crystal	symmetry	functional	compression modulus [GPa]
Ba3Ir2O9	R-3c	r²SCAN	79
orthorhombic Li₂Ge₂S₅	Pmm2, no. 25	r²SCAN+D4	35
CdGa2GeAs4	I-4	r²SCAN+rVV10	68
orthorhombic La₂Si₂O	Pmmn, no. 59	r²SCAN	63